{"formula": "amorphous InGaZnO4 quenched at 3 K/ps", "case": "In atom (bonded to 6 O; 3.74 Å from the defect) at interstitial H (charge -1; as a hydroxyl; nearest metals Ga at 2.5 Å, Zn at 2.5 Å, In at 2.6 Å, In at 2.6 Å and Zn at 3.3 Å)", "xc": "LAK on r²SCAN geometries", "remark": "such values missed their lab check, which had only other elements; a learned potential made the glass; it may ionize in a larger cell; metals trap two of the electrons, and in HSE06 such forms are almost never as stable as charge +1", "quadrupole coupling C_Q of ¹¹⁵In [MHz]": 280}
{"formula": "a-InGaZnO (In:Ga:Zn = 2:2:1)", "case": "In atom (bonded to 4 O at 1.99 to 2.12 Å), defect-free, quenched sample 8", "xc": "HSE06 on r²SCAN geometries", "remark": "such values missed their lab check, which had only other elements; a learned potential made the glass; the sign means little, as η is near 1", "quadrupole coupling C_Q of ¹¹⁵In [MHz]": -366}